First-principles data

Q: What does GGA-PBEsol give for Na4Ag4SeSTe2 [I4mm] (+3.6% biaxial (001) strain at constant perpendicular cell length) (remark: doubtful: the gap is so narrow that the bands may be crossed or inverted)?
A: The computed minimum direct band gap is 0.062 eV.

Q: What does r2SCAN meta-GGA give for GaB2As3 [P3m1]?
A: The heat of formation is -0.02 eV per atom.